Relaxed structures from a DFT study of interstitial Cu in Zn4SeS3 (P-43m)

They can include metastable forms and reference structures, such as a clean host or a free molecule. Learned potentials proposed many of the starting structures, and made any amorphous part.

A periodic cell (CuS18Se6Zn24, atomic moments summing to 0.5 μB), relaxed in DD-RSH-CAM:
49
Lattice="-5.4591 -5.4591 5.4591 -5.4591 5.4591 5.4591 -5.4591 0 -10.9182" pbc="T T T"
Zn -6.931 1.408 -6.878
S -8.297 -2.633 -5.67
Se -10.907 -5.393 -5.456
Se -5.496 0.041 -5.453
S -8.256 2.721 -5.52
Zn -6.939 -1.326 -4.093
Zn -9.459 1.406 -4.06
Zn -12.196 4.048 -4.058
Zn -9.445 -4.021 -4.037
S -10.986 -2.76 -2.778
S -2.678 -0.016 -2.771
S -5.487 2.665 -2.763
S -5.359 -2.666 -2.688
S -8.247 -0.014 -2.694
S -10.935 2.646 -2.738
Zn -12.482 1.403 -1.554
Zn -6.936 -4.03 -1.426
Zn -9.65 -1.432 -1.43
Zn -6.932 1.421 -1.4
Zn -9.65 4.008 -1.364
Zn -3.975 -1.311 -1.342
S -8.259 -2.707 -0.05
Se -10.996 0.023 -0.003
Se -5.449 0.058 -0.023
S -8.193 2.752 0.021
Zn -6.835 -1.415 1.251
Zn -9.459 -4.051 1.398
Zn -12.376 -1.537 1.358
Zn -9.439 1.414 1.42
Zn -3.994 1.414 1.4
Cu -12.379 1.548 1.38
Zn -6.744 4.034 1.384
S -5.553 -2.802 2.612
S -8.192 -0.078 2.709
S -2.727 -0.037 2.684
S -5.472 2.661 2.724
S -13.694 -0.177 2.764
Zn -4.273 -1.394 3.867
Zn -9.646 -1.417 4.039
Zn -6.94 1.404 4.049
Zn -6.924 -4.046 4.057
Zn -4.192 4.044 4.054
S -8.24 -2.713 5.404
Se -5.453 0.041 5.412
Se -10.932 0.051 5.429
S -8.146 2.76 5.489
Zn -6.817 -1.426 6.708
Zn -9.456 1.407 6.847
S -8.233 -0.115 8.119

A periodic cell (CuS18Se6Zn24, charge +1), relaxed in DD-RSH-CAM with forces of up to 0.14 eV/Å left:
49
Lattice="-5.4591 -5.4591 5.4591 -5.4591 5.4591 5.4591 -5.4591 0 -10.9182" pbc="T T T"
Zn -6.938 1.427 -6.861
S -8.277 -2.714 -5.481
Se -5.486 0.065 -5.474
S -8.209 2.788 -5.468
Zn -9.668 -4.142 -4.11
Zn -6.934 -1.293 -4.126
Zn -9.467 1.421 -4.081
Zn -12.228 4.027 -4.087
S -10.995 -2.765 -2.796
S -5.534 -2.736 -2.799
S -2.756 -0.06 -2.752
S -8.243 -0.008 -2.721
S -10.939 2.679 -2.739
S -5.487 2.669 -2.742
Zn -9.54 -1.537 -1.52
Zn -6.937 -4.037 -1.368
Zn -4.177 -1.406 -1.397
Zn -12.402 1.4 -1.444
Zn -6.936 1.416 -1.393
Zn -9.658 4.032 -1.381
Se -10.865 0 -0.075
Se -0.08 -0.005 -0.087
S -8.206 -2.682 -0.001
Se -5.485 0.044 -0.011
S -8.21 2.789 -0.016
Cu -12.394 1.307 1.32
Zn -9.455 -4.045 1.401
Zn -12.211 -1.44 1.374
Zn -6.757 -1.412 1.403
Zn -9.432 1.412 1.39
Zn -4.003 1.416 1.382
Zn -6.758 4.05 1.387
S -5.454 -2.766 2.737
S -13.702 -0.037 2.714
S -8.212 -0.045 2.722
S -2.686 -0.009 2.669
S -5.473 2.668 2.708
Zn -4.094 -1.301 3.94
Zn -6.955 -4.038 4.028
Zn -9.648 -1.411 4.044
Zn -4.168 4.04 4.035
Zn -6.938 1.415 4.051
S -8.24 -2.698 5.406
Se -10.936 0.057 5.441
Se -5.442 0.053 5.412
S -8.223 2.768 5.436
Zn -6.832 -1.399 6.714
Zn -9.466 1.417 6.854
S -8.203 -0.054 8.153

A periodic cell (CuS18Se6Zn24, atomic moments summing to 0.6 μB), relaxed in r2SCAN with forces of up to 0.13 eV/Å left:
49
Lattice="-5.4591 -5.4591 5.4591 -5.4591 5.4591 5.4591 -5.4591 0 -10.9182" pbc="T T T"
S -8.093 0.175 -8.136
Zn -9.448 -1.431 -6.918
Zn -6.771 1.565 -6.818
S -8.162 -2.742 -5.48
Se -5.443 0.026 -5.486
S -8.175 2.792 -5.436
Zn -9.51 -4.068 -4.09
Zn -12.275 -1.379 -4.1
Zn -6.844 -1.378 -4.103
Zn -9.497 1.405 -4.099
Zn -12.333 4.018 -4.03
S -10.85 -2.676 -2.774
S -13.617 -0.006 -2.754
S -8.151 0.023 -2.757
S -2.74 -0.03 -2.755
S -10.884 2.72 -2.743
Zn -4.042 -1.46 -1.475
Zn -6.845 -4.057 -1.409
Zn -9.482 -1.366 -1.428
Zn -12.303 1.407 -1.435
Zn -6.859 1.437 -1.437
Zn -9.504 4.074 -1.417
S -8.193 -2.739 -0.037
Se -10.907 0 -0.025
Se -5.423 -0.015 -0.009
S -8.169 2.736 -0.014
Zn -9.503 -4.068 1.391
Zn -12.29 -1.375 1.418
Zn -6.894 -1.444 1.377
Zn -9.516 1.404 1.36
Zn -4.011 1.465 1.401
Zn -6.835 4.08 1.369
Cu -3.943 -1.499 1.461
S -10.886 -2.725 2.723
S -13.634 0.015 2.725
S -8.183 -0.014 2.663
S -10.93 2.72 2.677
S -5.425 2.77 2.683
S -5.579 -2.811 2.765
Zn -6.76 1.321 3.911
Zn -9.499 -1.369 4.037
Zn -6.948 -4.135 4.117
S -8.105 2.635 5.285
S -8.185 -2.688 5.444
Se -5.403 -0.015 5.395
Se -10.882 0.022 5.45
Se -5.481 5.429 5.463
Zn -9.46 1.407 6.863
Zn -9.503 -1.376 9.504
